crystal & space group & case & theory & lattice strain perpendicular to the (10-10) planes [%] \\
\hline
In7PAs4Sb2 & R3m & +1.5% biaxial strain in the (10-10) plane & DFT-r2SCAN & -1.155 \\